{"formula": "GaAs (gallium(III) arsenide)", "case": "substitutional osmium impurity at the gallium site, charge 0, spin 1/2, about C3v symmetry, nucleus: Os with 4 As at 2.38 to 2.40 Å, part of the defect and with the most spin", "xc": "HSE06", "remark": "transition-metal guests' couplings missed their lab check; sensitive to the k-mesh; much of the isotropic part may be the PAW potential's error; the PAW potential made test molecules' isotropic parts too large; the orbital term is left out, and may be large; the isotropic part lacks core polarization; in a test radical the isotropic part was over 25% off the all-electron value", "isotropic hyperfine parameter a of ¹⁸⁹Os [MHz]": -95.7}
{"formula": "tetragonal strontium titanium oxide", "sg": "I4/mcm", "case": "substitutional osmium impurity at the titanium site, charge +2, spin 1, about C1 symmetry, nucleus: Os with 6 O at 1.87 to 1.96 Å, part of the defect and with the most spin", "xc": "HSE06", "remark": "transition-metal guests' couplings missed their lab check; much of the isotropic part may be the PAW potential's error; the PAW potential made test molecules' isotropic parts too large; some of the distortion may be the host's own; the orbital term is left out, and may be large; the isotropic part lacks core polarization; in a test radical the isotropic part was over 25% off the all-electron value", "isotropic hyperfine parameter a of ¹⁸⁹Os [MHz]": -323}